First-principles data

An O atom (in OH; bonded to H, and to 2 Hf of the surface) of reacted H2O (split into OH (on Hf) and H (on N)) on aminated monoclinic HfO2(001), with 3.8 bridging NH2 and 3.8 bridging OH per nm² (coverage 0.95 per nm²) was studied in r²SCAN on r²SCAN+rVV10 geometries (remark: the surface is metastable, as it has a lower form; other products may be lower), where its net Bader charge of the oxygen atom in the ground state equals -1.29 e, its Bader atomic charge q(O) in the core-hole final state, hole charge counted equals -0.79 e and its ΔN_Bader of the adsorbate (core-hole state minus ground state, overestimates charge transfer) equals 0.31.
The Li(Al)-Ga(Al) associate in 2H-aluminum nitride (charge 0, spin 1, about Cs symmetry, nucleus: N with 2 Al at 1.89 Å, 1 Ga at 1.93 Å and 1 Li at 2.27 Å, 3.46 Å from the atom with the most spin) was studied in r²SCAN on HSE06 geometries (remark: in a test radical the isotropic part was over 25% off the all-electron value), where its ¹⁴N Fermi contact hyperfine constant equals 20.7 MHz and its ¹⁴N dipolar HFCC A_dip (A∥ = A_iso + 2A_dip) equals 15.7 MHz.
the reaction SiH3CH3* → CH3* + SiH3* on Ni-terminated δ-Ni2Si(100) (axes b < a < c) precovered with 2.9 PF3 per nm² (in-plane cell area 1.05 nm²) was studied in r²SCAN+rVV10//rev-vdW-DF2 (remark: the same calculation in rev-vdW-DF2 missed its lab check on clean surfaces' barriers; the barrier may be too high, as the path starts above the reactants' lowest state; the layer rearranges into a higher form than its reference, and a lower one may exist), where its transition-state energy referenced to the vapor-phase reactant equals -0.52 eV.
Within LDA on r²SCAN+rVV10 geometries, (0001)-oriented wurtzite Al0.67Sc0.33N between short-circuited titanium-terminated TiN(111) electrodes (8 cation planes thick, ordered alloy with zigzag chains of the rarer cation, rock-salt TiN strained to fit the film, abrupt single-domain model, with Al in place of all the outermost cations at its top interface, at the bottom electrode) (remark: the same calculation in r2SCAN+rVV10 missed its lab check; the electrode is strained by up to 5.6%; includes any change in the interface's bonding) is found to have an electron barrier with polarization pointing away from the electrode minus that with it pointing toward the electrode of -1.09 eV.
gaseous Y(OH)(OiPr)2 (name: hydroxodiisopropoxoyttrium) was studied in G0W0@ωB97X-D3(BJ)//ωB97X-D3(BJ) (remark: not checked against measurements), where its electron binding energy of occupied level 1, numbered downward from the highest with degenerate levels taken together equals 9.6 eV, its electron binding energy of occupied level 2, numbered downward from the highest with degenerate levels taken together equals 9.8 eV, its electron binding energy of occupied level 3, numbered downward from the highest with degenerate levels taken together equals 10.9 eV, its electron binding energy of occupied level 4, numbered downward from the highest with degenerate levels taken together equals 12.6 eV, its electron binding energy of occupied level 5, numbered downward from the highest with degenerate levels taken together equals 13.0 eV and its electron binding energy of occupied level 6, numbered downward from the highest with degenerate levels taken together equals 13.6 eV.
Within HSE06 on r²SCAN geometries, Pt on Ge's site at the 90° Shockley partial in Ge in Fd-3m (Burgers vector 1/6⟨112⟩, line along ⟨110⟩, glide plane (111), core structure: glide set, with the single-period reconstruction, one defect per 16.1 Å of line) (remark: the same calculation in r2SCAN missed its lab check in Si; the clean core has a lower form, which was corrected for; an electronic state is unsure) is found to have a dislocation binding energy of the defect with charge 0, positive if attractive of 1.38 eV and a dislocation binding energy of the defect with charge -1, positive if attractive of 1.41 eV.
Within LDA, 1L SnSiSeTe (SnS-type, top Si/Se, bottom Sn/Te) (whole-cell coherent switching, frozen lattice) (remark: not checked against measurements; the gap closes away from the polar form, so it's sensitive to the k-mesh) is found to have a polarization switching barrier of 213.24 meV per 4-atom cell.
The reaction Si-O + HBr → Si-Br + H-O of one molecule with one Si-O bond in fluorine-doped silicate glass (SiOF) with 7 at% F (Si36F8O68 supercell) (lowest-lying among such bonds considered) was studied in r²SCAN+rVV10 (remark: this method missed its lab check on reaction energies; the glass is a bond-switching model), where its product-state energy with the free molecule plus empty glass as the zero of energy (negative = more stable) equals -0.20 eV.
The point defect As(O) in monoclinic zirconium oxide in P21/c, #14 (on O bonded to 3 Zr at 2.09 Å on average, magnetization 0 μB per cell at charge +1 and 1 μB per cell at charge 0, not the lowest-energy form at charge +1) was studied in r²SCAN (remark: it has rearranged away from the named sites; a lower electronic state was found; one charge is never the lowest (negative U); the carrier changes its orbital on the way; from an extrapolated curve; such barriers missed their lab check, and real ones can be far lower), where its ΔEb for electron capture, q = +1 (classical, from potential energy curves along the configuration coordinate) equals 0.01 eV.
Within GGA-PBEsol, the P adatom on the (110) surface of molybdenum in Im-3m, #229 ((5 4 -1) vicinal, unreconstructed, [1-11] step direction, terrace width 11.5 Å, 1 P/8.1 Å of step, P at step with 2 Mo(foot) + 1 Mo(terrace) + 1 Mo(edge) neighbours) (remark: converged only to about 0.04 eV) is found to have a change in work function (Φ − Φ_clean) of 0.07 eV.
In(i) diffusion in zinc-blende gallium(III) phosphide (path: the lowest for long-range travel, charge +1) was studied in HSE06 (remark: not checked against measurements), where its E_mig equals 1.20 eV.
Within r²SCAN+rVV10, the band of the Hf-O stretch of OH bonded to Hf (mixed with the bend of OH bonded to Hf; the 3rd highest in wavenumber of 3 such; 2 modes per cell) at the reacting site before the step Hf-O-H* + SiCl4 → Hf-O-SiCl3* + HCl (earlier: HfCl4 binds at O-H and loses Cl as HCl, then H2O replaces the grafted group's Cl with OH, releasing HCl (three times)) on hydroxylated (101) face of α-cristobalite SiO2 with 4.9 OH nm⁻² present as single silanols (in-plane cell area of 1.6 nm²) is found to have a ⟨d⟩ of the stretching bonds of 2.016 Å, a longitudinal interatomic force constant (Cartesian IFC) of the bond of 15.1 eV/Å² and a participation of the named motion in the band of 61 %.